DFT results

wurtzite GaN with 20.8% Sc on the cation sublattice, zero stress, one Ga<sub>38</sub>Sc<sub>10</sub>N<sub>48</sub> special quasirandom structure (SQS)
functional: HSE06
remark: not checked against measurements
longitudinal sound speed along c at open circuit: 7.55 km/s

(Be, Hf)-codoped w-GaN with Be on 12.5% and Hf on 12.5% of cation sites, zero stress, one Ga<sub>36</sub>Be<sub>6</sub>Hf<sub>6</sub>N<sub>48</sub> special quasirandom structure (SQS)
functional: r2SCAN
remark: not checked against measurements
longitudinal sound speed along c at open circuit: 6.92 km/s

(Ca, Si)-codoped w-AlN with Ca on 16.7% and Si on 16.7% of cation sites, (0001) film, equibiaxial strain -3%, one SQS realization, cell contents Al<sub>32</sub>Ca<sub>8</sub>Si<sub>8</sub>N<sub>48</sub>
functional: r2SCAN+rVV10
remark: not checked against measurements
longitudinal sound speed along c at open circuit: 10.18 km/s

(Mg, Sn)-codoped w-GaN with Mg on 4.17% and Sn on 4.17% of cation sites, zero stress, one Ga<sub>44</sub>Mg<sub>2</sub>Sn<sub>2</sub>N<sub>48</sub> special quasirandom structure (SQS)
functional: LDA
remark: not checked against measurements
longitudinal sound speed along c at open circuit: 7.98 km/s

wurtzite GaN with Nd on 16.7% of the cation sites, stress-free, one quasi-random Ga40Nd8N48 cell
functional: r2SCAN+rVV10
remark: not checked against measurements
longitudinal sound speed along c at open circuit: 6.86 km/s

wurtzite Al<sub>0.67</sub>Sc<sub>0.33</sub>N with 33.3% Ga on the cation sublattice, zero stress, one Sc<sub>16</sub>Al<sub>16</sub>Ga<sub>16</sub>N<sub>48</sub> special quasirandom structure (SQS)
functional: LDA
longitudinal sound speed along c at open circuit: 7.64 km/s

wurtzite AlN with 33.3% La on the cation sublattice, (0001) film, equibiaxial strain -1%, one SQS realization, cell contents Al<sub>32</sub>La<sub>16</sub>N<sub>48</sub>
functional: r2SCAN
remark: not checked against measurements
longitudinal sound speed along c at open circuit: 7.06 km/s

wurtzite AlN with 16.7% Gd on the cation sublattice, (0001) film, equibiaxial strain +1%, one SQS realization, cell contents Al<sub>40</sub>Gd<sub>8</sub>N<sub>48</sub>
functional: LDA
remark: not checked against measurements
longitudinal sound speed along c at open circuit: 8.23 km/s

(Zn, Sn)-codoped w-AlN with Zn on 12.5% and Sn on 12.5% of cation sites, zero stress, one Al<sub>36</sub>Zn<sub>6</sub>Sn<sub>6</sub>N<sub>48</sub> special quasirandom structure (SQS)
functional: LDA
longitudinal sound speed along c at open circuit: 9.13 km/s

wurtzite Al<sub>0.75</sub>Sc<sub>0.25</sub>N with 8.33% Y on the cation sublattice, (0001) film, equibiaxial strain 0%, one SQS realization, cell contents Al<sub>32</sub>Sc<sub>12</sub>Y<sub>4</sub>N<sub>48</sub>
functional: PBEsol
remark: not checked against measurements
longitudinal sound speed along c at open circuit: 8.38 km/s

Be/O co-substituted wurtzite Al<sub>0.75</sub>Sc<sub>0.25</sub>N (4.17% of cation sites Be, 4.17% of anion sites O), zero stress, one Al<sub>34</sub>Sc<sub>12</sub>Be<sub>2</sub>N<sub>46</sub>O<sub>2</sub> special quasirandom structure (SQS)
functional: r2SCAN
longitudinal sound speed along c at open circuit: 9.34 km/s

(Mg, W)-codoped w-AlN with Mg on 25% and W on 8.33% of cation sites, zero stress, one Al<sub>32</sub>Mg<sub>12</sub>W<sub>4</sub>N<sub>48</sub> special quasirandom structure (SQS)
functional: PBEsol
remark: the gap is narrow, which makes responses unsure
longitudinal sound speed along c at open circuit: 8.10 km/s

(Sr, Hf)-codoped w-AlN with Sr on 4.17% and Hf on 4.17% of cation sites, zero stress, one Al<sub>44</sub>Sr<sub>2</sub>Hf<sub>2</sub>N<sub>48</sub> special quasirandom structure (SQS)
functional: LDA
longitudinal sound speed along c at open circuit: 9.52 km/s

(In, Gd)-codoped w-AlN with In on 12.5% and Gd on 12.5% of cation sites, zero stress, one Al<sub>36</sub>In<sub>6</sub>Gd<sub>6</sub>N<sub>48</sub> special quasirandom structure (SQS)
functional: PBEsol
longitudinal sound speed along c at open circuit: 7.93 km/s

wurtzite AlN with Ga on 16.7% of the cation sites and La on 16.7% of the cation sites, stress-free, one quasi-random Al32Ga8La8N48 cell
functional: HSE06
longitudinal sound speed along c at open circuit: 8.30 km/s

wurtzite AlN with Zn on 8.33% of the cation sites and Si on 8.33% of the cation sites, stress-free, one quasi-random Al40Zn4Si4N48 cell
functional: LDA
longitudinal sound speed along c at open circuit: 10.49 km/s

wurtzite AlN with Zn on 16.7% of the cation sites and Zr on 16.7% of the cation sites, stress-free, one quasi-random Al32Zn8Zr8N48 cell
functional: PBEsol
longitudinal sound speed along c at open circuit: 8.12 km/s

wurtzite AlN with 8.33% B on the cation sublattice, zero stress, one Al<sub>44</sub>B<sub>4</sub>N<sub>48</sub> special quasirandom structure (SQS)
functional: r2SCAN
longitudinal sound speed along c at open circuit: 11.23 km/s

(Mg, Ta)-codoped w-AlN with Mg on 4.17% and Ta on 2.08% of cation sites, zero stress, one Al<sub>45</sub>Mg<sub>2</sub>TaN<sub>48</sub> special quasirandom structure (SQS)
functional: r2SCAN+rVV10
longitudinal sound speed along c at open circuit: 10.52 km/s

wurtzite GaN with 8.33% Sc on the cation sublattice, zero stress, one Ga<sub>44</sub>Sc<sub>4</sub>N<sub>48</sub> special quasirandom structure (SQS)
functional: HSE06
remark: not checked against measurements
longitudinal sound speed along c at open circuit: 7.88 km/s

w-Al<sub>0.67</sub>Sc<sub>0.33</sub>N with Zn at 12.5% of the metal sites and charge-balancing vacancies at 4.17% of the N sites, zero stress, one Al<sub>26</sub>Sc<sub>16</sub>Zn<sub>6</sub>N<sub>46</sub> special quasirandom structure (SQS)
functional: PBEsol
longitudinal sound speed along c at open circuit: 7.63 km/s

wurtzite ZnO with 50% Mg on the cation sublattice, the Mg atoms filling neighboring basal planes in turn, no applied stress or strain, modeled with a Zn<sub>24</sub>Mg<sub>24</sub>O<sub>48</sub> cell
functional: PBEsol
remark: not checked against measurements
longitudinal sound speed along c at open circuit: 6.91 km/s

Ca/O co-substituted wurtzite AlN (8.33% of cation sites Ca, 8.33% of anion sites O), zero stress, one Al<sub>44</sub>Ca<sub>4</sub>N<sub>44</sub>O<sub>4</sub> special quasirandom structure (SQS)
functional: r2SCAN
longitudinal sound speed along c at open circuit: 10.38 km/s

(Zn, Hf)-codoped w-GaN with Zn on 16.7% and Hf on 16.7% of cation sites, (0001) film, equibiaxial strain +2%, one SQS realization, cell contents Ga<sub>32</sub>Zn<sub>8</sub>Hf<sub>8</sub>N<sub>48</sub>
functional: PBEsol
remark: not checked against measurements
longitudinal sound speed along c at open circuit: 6.09 km/s